Calculated properties

With r2SCAN, we obtain for the (130) surface plane of Zn2IrSc3 [Cmmm] (terminated by half a plane of Sc, with IrZn2 beneath) a workfunction of 3.0 eV.
Calculations on F_O in VZnAgO4 [I-4] (host decomposition products as atomic reservoirs) with r2SCAN with HSE06 band edges yield a formation energy with the Fermi level at midgap of 1.31 eV.
Calculations on the (201) surface of Mo2MnB2 [P4/mbm] (ending in B over Mo) with r2SCAN yield a surface relaxation Δz of the outer B atoms (relative to the slab center, outward positive) of -0.10 Å.
Calculations on the (110) surface of V4Co5Sb5 [I-4] (ending in Sb over Co, from the bulk band edges) with HSE06 yield an ionisation energy of 5.0 eV.
With HSE06, we obtain for a nearest-neighbor v_C–B_C pair in cubic diamond (carbon) (remark: B_C–v_C(-3) may not be converged) a (−3/−2) charge transition level above the VBM of 5.12 eV and a (−3/−2) charge transition level below the CBM of 0.18 eV.
Calculations on the (100) surface plane of IrSbSe4 [C2/m] (Se-terminated, with Se and IrSb beneath) with r2SCAN+rVV10 yield a calculated surface bandgap Eg of 0.63 eV.
With r2SCAN with HSE06 band edges, we obtain for Sn on As's site in IrSbAs [P21/c] a (−1/0) charge transition level above the VBM of 0.01 eV and a (−1/0) charge transition level below the CBM of 1.27 eV.
Calculations on electron self-trapping in AgBaSF [P4/nmm] with r2SCAN (remark: no self-trapped carrier was found) yield an EST of 0.00 eV.